First-principles data

According to rev-vdW-DF2, CHCHCCHCHC adsorbed on Pt(111) has a nearest surface Pt distance from adsorbate C of 1.99 Å and a largest C-C bond length inside the adsorbate of 1.44 Å.